DFT results

formula  case  functional  remark  result
hydrogen-terminated Si(001) 2×1 surface  band of the Sn-H stretch of SnH bonded to three Si (one mode per cell) at the reacting site before the step H* + H* → H2(g) (at neighbouring atoms of two dimers in one row (Si-H and Sn-H)), 2.4 nm² cell  rev-vdW-DF2  -  avg. bond length (stretching bonds) 1.731 angstrom
(101) surface of α-cristobalite SiO2 with 4.9 Q³ silanols/nm²  band of the O-H stretch of weakly hydrogen-bonded OH bonded to Si (the higher in wavenumber of 2 such; one mode per cell) at the reacting site before the step Mg-O-H* + Hf(NMe2)4 → Mg-O-Hf(NMe2)3* + HNMe2 (earlier: MgCp2 binds at O-H and loses Cp as CpH, then H2O replaces the grafted group's Cp with OH, releasing CpH), 1.6 nm² cell  r2SCAN+rVV10  other bonds also changed, which the equation doesn't show  avg. bond length (stretching bonds) 0.969 angstrom; longitudinal interatomic force constant (Cartesian IFC) of the bond 47.0 eV/Å²; H···O hydrogen bond distance 2.50 angstrom
bare monoclinic HfO2(-111)  band of the Si-O stretch of O bonded to two Hf and Si (one mode per cell) at the reacting site after the step SiCl4 → SiCl3* + Cl*, 1.3 nm² cell  r2SCAN+rVV10  the product may have lower forms  avg. bond length (stretching bonds) 1.604 angstrom; longitudinal interatomic force constant (Cartesian IFC) of the bond 29.4 eV/Å²
bare Ru(0001) surface  band of the Si-C stretch of CH3 bonded to Si (the lower in wavenumber of 2 such; one mode per cell) at the reacting site after the step SiMe3* → SiMe2* + Me* (earlier: SiMe3(NMe2) dissociates at its bond to NMe2), 1.0 nm² cell  PBEsol  the product may have lower forms  avg. bond length (stretching bonds) 1.934 angstrom
β-Si3N4(10-10) surface terminated with 4.5 NH2 and 4.5 NH per nm²  band of the antisymmetric C-H stretch of CH3 bonded to N (the 2nd highest in wavenumber of 3 such; 4 modes per cell) at the reacting site after the step N-H* + Hf(NMe2)4 → N-Hf(NMe2)3* + HNMe2, 1.3 nm² cell  rev-vdW-DF2  the product may have lower forms  avg. bond length (stretching bonds) 1.112 angstrom
bare Ir(111) surface  band of the antisymmetric C-H stretch of CH3 bonded to N (the 2nd highest in wavenumber of 3 such; 8 modes per cell) at the reacting site after the step Hf(NMe2)4 → Hf(NMe2)3* + NMe2*, 1.0 nm² cell  rev-vdW-DF2  the product may have lower forms  avg. bond length (stretching bonds) 1.106 angstrom
AlN(10-10) fully covered with Al–NH2 and N–H groups (one adsorbate per top-layer Al or N)  band of the antisymmetric N-H stretch of hydrogen-bonded NH2 bonded to Al (2 modes per cell) at the reacting site after the step N-H* + N-Hf(NH2)3* → (N)2Hf(NH2)2* + NH3 (earlier: HfCl4 binds at N-H and loses Cl as HCl, then NH3 replaces the grafted group's Cl with NH2, releasing HCl (three times)), 0.9 nm² cell  rev-vdW-DF2  the product may have lower forms  avg. bond length (stretching bonds) 1.022 angstrom
amorphous InGaZnO4 surface carrying 6.9 × 10¹⁴ OH/cm²  band of the Ga-O stretch of O bonded to two Ga and In (mixed with the In-O stretch of O bonded to two Ga and In; one mode per cell) at the reacting site after the step O-GaMe2* + H2O → O-GaMe(OH)* + CH4 (earlier: GaMe3 binds at O-H and loses Me as CH4), 1.2 nm² cell  rev-vdW-DF2  one small patch, and a learned potential made the glass; the product may have lower forms  avg. bond length (stretching bonds) 1.892 angstrom
Ge(100)-(2×1), with one H on each dimer atom  band of the Ge-N stretch of N bonded to two C and Ge (mixed with the motion of the slab's own bonds; the lower in wavenumber of 2 such; one mode per cell) at the reacting site after the step Ge-H* + Hf(NEtMe)4 → Ge-NEtMe* + HfH(NEtMe)3, 1.3 nm² cell  rev-vdW-DF2  the product may have lower forms  avg. bond length (stretching bonds) 1.871 angstrom
hydroxylated (1-102) surface of α-Al2O3 at OH coverages of 4.1 nm⁻² (terminal) and 4.1 nm⁻² (bridging)  band of the symmetric Si-C stretch of CH3 bonded to Si (one mode per cell) at the reacting site after the step O-H* + SiMe3(NMe2) → O-SiMe3* + HNMe2, 1.2 nm² cell  rev-vdW-DF2  the product may have lower forms  avg. bond length (stretching bonds) 1.878 angstrom
hydroxylated hexagonal La2O3(0001), with 10.0 OH per nm²  band of the antisymmetric Si-C stretch of CH3 bonded to Si (mixed with the rock of CH3 bonded to Si; 2 modes per cell) at the reacting site after the step O-H* + SiMe3(NMe2) → O-SiMe3* + HNMe2, 1.2 nm² cell  PBEsol  one of several forms of this termination; the product may have lower forms  avg. bond length (stretching bonds) 1.883 angstrom
bare Mo(110) surface  band of the antisymmetric N-C stretch of CH bonded to two C and N (mixed with the rock of CH3 bonded to C; C-C stretch of CH3 bonded to C; one mode per cell) at the reacting site after the step SiH3(NiPr2) → SiH3* + NiPr2*, 1.1 nm² cell  rev-vdW-DF2  the product may have lower forms  avg. bond length (stretching bonds) 1.498 angstrom